When Y2Ga2AlN5 in R3m is calculated with r2SCAN+rVV10 (remark: doubtful: it includes the strain energy of another functional's geometry), the formation energy is -1.07 eV/atom.

When BeCu2Br4 in I-42m is calculated with TM, the formation energy is -0.63 eV/atom.

When Nb2AgC in R-3m is calculated with GAM, the formation energy is 0.04 eV/atom.

When CaNi2AgZn2 in P-3m1 is calculated with MACE-MPA-0 (machine-learned potential), the formation energy is -0.13 eV/atom.

When Ta2Ni3Ir in R-3m is calculated with r2SCAN+rVV10, the formation energy is -0.34 eV/atom.

When ordered Cs0.5Rb0.5LuO2 in P-6m2 is calculated with N12 (remark: doubtful: it includes the strain energy of another functional's geometry), the formation energy is -2.58 eV/atom.

When CaPdRuSiGe in C2221 is calculated with HSE, the formation energy is -0.80 eV/atom.

When ordered Ta0.5Nb0.5PtPd4 in C2/m is calculated with r²SCAN, the formation energy is -0.44 eV/atom.

When Cu2PSe4 in I-42m is calculated with PBEsol+D3(BJ) (remark: doubtful: it includes the strain energy of another functional's geometry), the formation energy is -0.01 eV/atom.

We ran r²SCAN on Ba2SiS4 (barium orthothiosilicate) in Ama2 and found that its formation energy is -1.86 eV/atom.

When RuRh2Al3 in P4/mmm is calculated with TPSS, the formation energy is -0.98 eV/atom.

We ran MS-B86bl on CoNiAgCu in Pmm2 and found that its formation energy is 0.23 eV/atom.

We ran DFT-LDA on NbMoS3Se in P3m1 and found that its formation energy is -1.08 eV/atom.

We ran GGA-PBEsol on Mn2InB2 in Cmmm and found that its formation energy is -0.24 eV/atom.

We ran BEEF-vdW on Pb3Se2Te in P21/m (remark: doubtful: it includes the strain energy of another functional's geometry) and found that its formation energy is -0.52 eV/atom.

We ran MACE-MPA-0 (machine-learned potential) on MgY2Au in P4/mmm and found that its formation energy is -0.48 eV/atom.

When Sn3S in R-3c is calculated with MS1, the formation energy is 0.06 eV/atom.

When Cu7Ge in Fm-3m is calculated with vdW-DF3-opt1, the formation energy is 0.00 eV/atom.

We ran r²SCAN on Ta3MoO6 in R3 and found that its formation energy is -2.17 eV/atom.

In the lab, RhF3 (R-3c) shows a formation enthalpy of -143.6 kcal/mol (298 K). When RhF3 (rhodium(III) fluoride) in R-3c is calculated with MS2 (remark: doubtful: it includes the strain energy of another functional's geometry), the formation energy is -1.57 eV/atom.

We ran r²SCAN on Cu3Sn2Pb in R32 and found that its formation energy is 0.06 eV/atom.

When ordered Rb0.5Na0.5NbO3 in Pm is calculated with MACE-MPA-0 (machine-learned potential), the formation energy is -2.55 eV/atom.

We ran SCAN on Sc2NiAg in Fm-3m (remark: doubtful: it includes the strain energy of another functional's geometry) and found that its formation energy is -0.40 eV/atom.

When YZrZn2 in Fm-3m is calculated with GGA-PBEsol, the formation energy is -0.26 eV/atom.